Computed values

crystal & symmetry & case & functional & E$_{form}$ [eV atom⁻¹] \\
\hline
CoSbSe & P2/m, monoclinic & - & DFT-r2SCAN & -0.18 \\
barium digermanide & P4$_{3}$32, cubic & - & DFT-r2SCAN & -0.58 \\
TlSe-type thallium indium sulfide & - & - & DFT-r2SCAN & -0.68 \\
MnBeRb$_{2}$O$_{4}$ & C2, monoclinic & - & DFT-PBE & -1.79 \\
CdNaRbSe$_{2}$ & I-4m2, tetragonal & - & r2SCAN+rVV10 & -1.11 \\
Li3CeSb2 & P-3m1 & - & DFT-r2SCAN & -1.00 \\
Au$_{2}$LaGe$_{2}$ & I4/mmm, tetragonal & - & DFT-r2SCAN & -0.64 \\
CoFeP & P4$_{2}$/mmc, tetragonal & - & DFT-r2SCAN & -0.28 \\
vanadium metal & Pm-3n, cubic & without spin polarization & DFT-PBE & 0.05 \\
MnPd2Ga4 & P42/mmc & - & DFT-r2SCAN & -0.37 \\
calcium hydride iodide & P4/nmm, tetragonal & - & r2SCAN+rVV10 & -1.30 \\
Cu$_{2}$AgLiO$_{4}$ & C2/m, monoclinic & - & r2SCAN+rVV10 & -0.90 \\
Al$_{2}$Mn$_{2}$Sr$_{3}$As$_{2}$O$_{5}$ & I4/mmm, tetragonal & - & DFT-r2SCAN & -2.40 \\
CuZrB & Pmmm, orthorhombic & - & DFT-r2SCAN & -0.58 \\
MnCdSe$_{2}$ & P3m1, trigonal & - & DFT-r2SCAN & -0.84 \\
Na2MgGeO4 & Pc & - & DFT-PBE & -2.02 \\